DFT results

m-hafnium oxide, C(O)-F(i) pair by r²SCAN (remark: C_O–F_i(+5) can rearrange into a lower defect; C_O–F_i(+5) may not be converged; C_O–F_i can rearrange into a lower defect; the host may rearrange around C_O(+6); C_O(+6) may not be converged; F_i can rearrange into a lower defect) → binding energy (positive if they attract) (C_O(+6) + F_i(-1) → C_O–F_i(+5)) 1.45 eV